Calculated properties

We ran harmonic transition-state theory on r2SCAN+rVV10//rev-vdW-DF2 on the reaction Ru(dmbd)(CO)3* + O* → Ru(CO)3* + CH3C(CH2)C(CH2)(CH3)O* on Ru(0001) precovered with 7.5 O per nm² (1.59 nm² cell, dmbd: 2,3-dimethylbutadiene) (remark: the same calculation in rev-vdW-DF2 missed its lab check on clean surfaces' barriers; an adsorbed state may be short-lived; the barrier may be too high, as the path starts above the reactants' lowest state; only an estimate, as no saddle converged; may be too fast, as any rise to the separated fragments isn't counted) and found that its log10 of the forward rate constant in site⁻¹ s⁻¹ at 200 °C and unit coverages is -15.0, its log10 of the forward rate constant in site⁻¹ s⁻¹ at 300 °C and unit coverages is -10.0 and its log10 of the forward rate constant in site⁻¹ s⁻¹ at 400 °C and unit coverages is -6.5.

We ran harmonic transition-state theory on rev-vdW-DF2 on the O-transfer step from adsorbed MoOF₄ to the Mo(321) surface, MoOF₄* → MoF₄* + O* (remark: this method missed its lab check on barriers; it probably has a faster way to split; no saddle, as the path falls straight to the products) and found that its log10 kf(200 °C) in s⁻¹ is 10.8, its log10 kf(300 °C) in s⁻¹ is 11.1, its log10 kf(400 °C) in s⁻¹ is 11.3, its log10 of the reverse rate constant in s⁻¹ at 300 °C, per site at unit coverages is 1.7 and its reactive sticking coefficient at 300 °C (log10) is 0.0.